DFT results

crystal  case  method  remark  average reaction energy per molecule [eV]
amorphous HfO2 with 6.7 OH per nm²  full inhibitor layer of 1-octanethiol (bound by OctSH + OH* → C8H17S* + H2O), 1.19 nm² cell, 4.2 molecules per nm²  r2SCAN+rVV10  this method missed its lab check on layers' densities and losses; one patch of a glass that a learned potential made; the full layer is unfavourable at 200 °C and 100 Pa  -0.18